Simulation summary

We ran r²SCAN on W on the Al site at the Σ11 (113)[1$\bar{1}$0] symmetric tilt grain boundary in L1_2 Al$_3$Sc (ground-state solute position, one solute per 1.11 nm² of boundary) and found that its shortest W-Al distance from the solute is 2.81 angstrom, its shortest W-Sc distance from the solute is 2.89 angstrom, its Bader charge of the W solute is -1.81 e and its Voronoi volume of the W solute is 17.2 Å3.